First-principles data

* uncoated TiN(100) substrate, ordered monolayer of the carboxylic acid C11H5F17O2 (R-COOH → RCOO* + ½ H2, R = 1H,1H,2H,2H-perfluorodecyl), 3.74 molecules per nm², 2 per cell: rev-vdW-DF2 (remark: not checked against measurements) grafting energy per molecule from the vapour onto the ungrafted surface (favourable when negative) -2.80 eV, area-normalised energy of reaction between the uncoated substrate and the vapour (negative when exothermic) -10.4 eV/nm², substrate work function before coating 3.20 eV
* nitrogen substituting for oxygen in amorphous InGaZnO4 with a low density of 4.75 g/cm³, at an O site originally bonded to In at 2.11 Å, In at 2.14 Å, In at 2.26 Å: HSE06 hybrid DFT (remark: a learned potential made the glass; not checked against measurements, and a related check on crystals missed; a single hole may be bound too weakly; one site in one model) donor ionization energy (0/1+) 1.04 eV, (1−/0) CTL below the CBM 0.67 eV, (0/1+) CTL above the VBM 1.72 eV, acceptor ionization energy (1−/0) 2.09 eV
* O vacancy close to the interface of a HfO2/SiO2 gate stack on Si0.75Ge0.25(001) biaxially strained to match Si, 0.3 Å into the Si0.75Ge0.25 from interface 1, the upper (001) face of Si0.75Ge0.25 against SiO2, total charge 0, reaction: Si-Si + H2O → Si-OH + H-Si: r²SCAN + harmonic transition-state theory (remark: one path at one site in one model; only H's modes are counted; no tunnelling; not checked against measurements) forward kinetic isotope effect, kH/kD, at 125 °C 4.3, forward kinetic isotope effect, kH/kD, at 400 °C 2.4, KIE (kH/kD) of the reverse reaction at 125 °C 1.9, KIE (kH/kD) of the reverse reaction at 400 °C 1.6
* 3C-SiC (F-43m) with B on 6.25% of the C sites (3.0×10²¹ cm⁻³), periodic array of neutral dopants, at the undoped r2SCAN lattice, no spin-orbit coupling: r2SCAN meta-GGA (remark: not checked against measurements) free-hole density normalized to the dopant density (p/N_dop) 1
* Cu (Fm-3m), dissolved Li: r2SCAN meta-GGA (remark: this method missed its lab check on differences between solutes) activation energy for vacancy-mediated diffusion at equilibrium, referenced to the most stable site 1.89 eV
* clean Si(111)-2×2 adatom surface, reaction SnH4(g) → SnH3* + H* (dissociative adsorption; SnH3 goes to the Si adatom and H to the Si rest atom) at an adatom and the nearest rest atom (bare Si and bare Si), 1.54 nm² cell: r²SCAN+rVV10 (remark: this method missed its lab check on barriers; a barrierless path may exist; a lower path may exist; other bonds change too; the product isn't quite the equation's) reverse barrier 1.05 eV
* the reaction Ru(dmpd)* → Ru(CH3C(CH)CHC(CH2)CH3)* + H* on Ru(0001), dmpd: 2,4-dimethylpentadienyl: r²SCAN+rVV10//rev-vdW-DF2 (remark: this method puts whole depositions too far uphill) reaction energy for separately adsorbed reactants and products -0.34 eV
* *CH3CC → *CH2CC + *H on Al3Ta(110) (Al-terminated): r²SCAN+rVV10//rev-vdW-DF2 (remark: the same calculation in rev-vdW-DF2 missed its lab check) barrier height from the adsorbed reactant to the transition state 1.47 eV
* reaction [MoO2Cl(OH)(H2O)2] ⇌ [MoO3Cl]⁻ + 2 H2O + H⁺ in aqueous solution: LC-ωPBE-D3(BJ)/SMD//B3LYP-D4 with no outer waters and a literature proton hydration energy (remark: the same calculation in ωB97M-V/SMD missed its lab check; the method's mean absolute error on like measurements is 4.1 log units) negative base-10 logarithm of the acid dissociation constant at 25 °C -2.6
* polar Pca2₁ phase of ZrO2 with 6.25 cat.% Co and compensating vacancies on 3.12% of O sites, stress-free, one quasi-random Zr30Co2O62 cell, single domain, axis 1 the long one and 3 along the polarization as counted from fluorite: r2SCAN meta-GGA (remark: not checked against measurements) stiffness tensor element c44 73 GPa, stiffness tensor element c55 65 GPa, stiffness tensor element c66 99 GPa
* a-Si3N4 with 4.3 NH2/nm² and 4.3 NH/nm², reaction N-H* + HfCl4 → N-HfCl3* + HCl at a full inhibitor layer of 1,2-ethanedithiol (bound by ethanedithiol + NH2* → C2H5S2* + NH3; 3.4 per nm²), less one molecule per cell,, 1.16 nm² cell, gas at 10 Pa: transition-state theory on r²SCAN+rVV10 (remark: not checked against measurements; a lower path may exist; an unconfirmed saddle; its edge-sharing tetrahedra may be unusually reactive; one patch of a glass that a learned potential made; other bonds change too; the reference layer relaxed to a lower form; the slab has a lower form; with estimated vibrations) log₁₀ of the net reaction rate per surface site (s⁻¹) at 150 °C, side reactions ignored -6.8, log₁₀ of the net reaction rate per surface site (s⁻¹) at 250 °C, side reactions ignored -5.3, log₁₀ of the net reaction rate per surface site (s⁻¹) at 350 °C, side reactions ignored -4.7
* Ru2Al3 intermetallic (I4/mmm, tetragonal): RPBE + Boltzmann transport (remark: the same calculation in r2SCAN missed its lab check) phonon-limited electrical resistivity along a at 373 K 9.43 μΩ·cm, c-axis phonon-limited resistivity at 373 K 32.8 μΩ·cm, directionally averaged electron-phonon resistivity at 373 K 12.4 μΩ·cm
* an isolated pair of neutral Cu and Pb atoms, lowest electronic state found, spin-unrestricted: scalar-relativistic r²SCAN expectation value of the total spin-squared operator S² at r = 0.8 Å 0.76, expectation value of the total spin-squared operator S² at r = 0.9 Å 0.76, expectation value of the total spin-squared operator S² at r = 1 Å 0.76, expectation value of the total spin-squared operator S² at r = 1.1 Å 3.76, expectation value of the total spin-squared operator S² at r = 1.2 Å 3.76, expectation value of the total spin-squared operator S² at r = 1.3 Å 3.76
* CF2 on the hydroxylated (001) facet of monoclinic-phase HfO2 bearing 7.6 bridging OH nm⁻², coverage 0.95 per nm², reacted: split into CF (on Hf and O) and F (on Hf), 1 C-F bond opened: HSE06-D3//r²SCAN+rVV10 (remark: not checked against measurements; other products may be lower) reactive adsorption energy E_ads vs. gas-phase adsorbate (more negative = stronger binding) -2.83 eV
* aqueous-phase [NbO(OH)(H2O)4]2+, distorted octahedral, singlet: ωB97M-V/SMD//B3LYP-D4 with no outer waters E_HOMO -11.981 eV, lowest unoccupied MO energy (orbital may be spatially diffuse) -0.304 eV, implicit-solvent free energy of solvation -1051.1 kJ/mol, magnitude of the dipole moment with the center of mass as origin 15.85 D
* bcc Mo bicrystal with Mg at its Σ3 (110) twist boundary, one solute atom per 0.84 nm²: r2SCAN meta-GGA (remark: not checked against measurements) ΔE_seg,FS from substitutional bulk Mo, minimum-energy site on either fracture surface, negative if bound -1.27 eV
* transition state for the gas-phase silylation reaction MoO2Cl2 + SiH4 → MoO2(SiH3)Cl + HCl, singlet path: ωB97X-D3(BJ) bond-breaking Mo···Cl distance 2.59 angstrom, Mo-Cl Mayer bond order (breaking bond) 0.52, bond-breaking H···Si distance 1.95 angstrom, H-Si Mayer bond order (breaking bond) 0.20, Mo-Si distance (forming bond) 2.68 angstrom, Mayer bond order of the forming Mo-Si bond 0.70
* pair of neutral Sc and W atoms in vacuum, lowest electronic state found, relative to the separate atoms: scalar-relativistic Hartree-Fock (remark: not checked against measurements; lacks spin-orbit coupling, which matters here) potential energy of interaction with the atoms 1 Å apart 142.1 eV, potential energy of interaction with the atoms 1.1 Å apart 90.78 eV, potential energy of interaction with the atoms 1.2 Å apart 58.80 eV, potential energy of interaction with the atoms 1.3 Å apart 38.26 eV, potential energy of interaction with the atoms 1.4 Å apart 24.91 eV, potential energy of interaction with the atoms 1.5 Å apart 16.17 eV
* bare NiAl (110) substrate, C atom (bonded to 3 H and N; one of 8 alike) of intact adsorbed Zr(NMe2)4, coverage 1.08 per nm²: r²SCAN+rVV10 C-H bond length (min) 1.09 angstrom, longest C–H bond 1.10 angstrom, bond distance R(C–N) 1.47 angstrom, height h above the top non-H atom of the adsorbate-free slab 3.1 angstrom
* amorphous SiO2 with 4.1 OH/nm², reaction O-H* + (O)2SiHCl* → (O)3SiH* + HCl (later ligand exchange; following O-H* + SiHCl3 → O-SiHCl2* + HCl and then O-H* + O-SiHCl2* → (O)2SiHCl* + HCl; the grafted Si is bonded to two O of the surface), 1.45 nm² cell: rev-vdW-DF2//r²SCAN+rVV10 (remark: not checked against measurements; may be largely strain; one patch of a glass that a learned potential made) energy of reaction to the separated products 1.83 eV, ΔE_rxn (adsorbed products, before desorption) 1.62 eV, energy required to desorb the gaseous product 0.21 eV
* SiH3OCH(CH2N(CH3)2)(CH3) on a (111)-oriented Ni surface: optB88-vdW//rev-vdW-DF2 (remark: the same calculation in rev-vdW-DF2 missed its lab check on binding energies) ΔG of adsorption at 200 °C and a pressure of 10 Pa, harmonic adsorbate model 0.28 eV, ΔG of adsorption at 300 °C and a pressure of 10 Pa, harmonic adsorbate model 0.54 eV, ΔG of adsorption at 400 °C and a pressure of 10 Pa, harmonic adsorbate model 0.79 eV
* otherwise clean silicon (001)-(2×1) surface, reaction SiH3* → SiH2* + H* (decomposition of an adsorbed fragment; the group's H moves to a surface Si atom that is three or more bonds from its site, and its Si atom bonds to a surface Si atom that is two bonds from its site) at the two atoms of one dimer (Ge-SiH3 and Ge-H), 2.36 nm² cell: HSE06-D3(BJ)//r²SCAN+rVV10 (remark: not checked against measurements; a bare dimer is flat rather than buckled in some state) energy of the products relative to the reactants -0.59 eV, reaction energy for forming the product at the most favorable site found -0.87 eV
* a-In–Ga–Zn–O with cation ratio In:Ga:Zn = 2:1:2, In atom (with a share of the trapped electrons; neighbours O at 2.18, 2.21, 2.21, 2.34 and 2.36 Å; nearest metal In at 2.90 Å; 2.64 Å from the defect) at interstitial H (charge -1; as a hydroxyl; nearest metals In at 2.6 Å, In at 2.6 Å, Zn at 2.7 Å, Zn at 2.8 Å and Zn at 3.0 Å): r²SCAN ΔSCF (remark: not checked against measurements; a learned potential made the glass; it may ionize in a larger cell; metals trap two of the electrons, and in HSE06 such forms are almost never as stable as charge +1; includes a lasting rearrangement of the glass; without the cell's charged background, about 0.2 eV higher per unit of positive charge) In 3d chemical shift in binding energy, referenced to the average of all In sites in the defect-free film -0.47 eV
* perovskite SrHfO3 with 2 Nb substituting for Hf and 1 Sr vacancy per 8 formula units, lowest arrangement found, stress-free, space group P1: r²SCAN+rVV10 (remark: not checked against measurements) effective number of neighbours coordinating hafnium 6, largest deviation of Hf from its ideal lattice site 0.06 angstrom, mean distance between niobium and its coordinating neighbours 1.992 angstrom, minimum Nb bond distance d_min 1.944 angstrom, effective number of neighbours coordinating niobium 6, largest deviation of Nb from its ideal lattice site 0.04 angstrom